{"formula": "ScAlO3", "sg": "R-3, no. 148", "xc": "LDA", "static relative permittivity": 14.8}
{"formula": "wurtzite GaP", "xc": "PBE", "remark": "doubtful", "static relative permittivity": 12.5, "observed": "GaP (zincblende, F-43m): static permittivity 11.1 (298 K)"}